amorphous InGaZnO4, O atom (neighbours Ga at 1.90 Å (which has 4 O), Ga at 1.90 Å (4 O), Zn at 2.09 Å (4 O), Zn at 2.20 Å (5 O); 2.72 Å from the defect) at an O vacancy (charge +2; the missing O was bonded to 1 Ga and 3 Zn; nearest metals Zn at 2.1 Å, Zn at 2.6 Å, Zn at 2.7 Å, Ga at 2.9 Å and In at 3.5 Å) by HSE06 on r2SCAN geometries (remark: such values missed their lab check; a learned potential made the glass) → electric quadrupole coupling constant C_Q of the O-17 nucleus 3.85 MHz, EFG asymmetry parameter η 0.25